Calculated properties

PBE gives ReSSe (R3m, #160) (lattice fixed to that of WSSe) a density of states within about 0.2 eV of the Fermi level of 0.916 states/eV per atom and a mean Fermi velocity of 2.564 10⁵ m/s.

WC predicts that Ru2CuNi intermetallic (Pmmm, #47) has a formation energy of 0.3 eV/atom.

PBE predicts that GeIn2S2Te2 (I-4m2) (remark: doubtful: it includes the strain energy of another functional's geometry) has a formation energy of -0.2 eV/atom.

WC predicts that an isolated sheet of CdSiSeTe2 (uniaxial ΔL/L0 = -0.5% along the in-plane direction orthogonal to a shortest lattice vector) has a calculated band gap of 0.0 eV.

PBE gives CoNi2Cu4 intermetallic (Imm2, #44) (uniaxially strained by +2.25% along [010]) a net magnetic moment of 0.3 μB/atom.

PBE gives MnGeN2 (P3m1, #156) (ε_biax = +1% in the (0001) plane) (remark: not the ground state) a strain normal to the (0001) plane of -0.364 %.

LDA predicts that beta1-Ni3Si (remark: doubtful) has a density of states within about 0.2 eV of the Fermi level of 0.439 states/eV per atom.

LDA gives La3Co2 intermetallic (R-3, #148) a density of states within about 0.4 eV of the Fermi level of 1.104 states/eV per atom.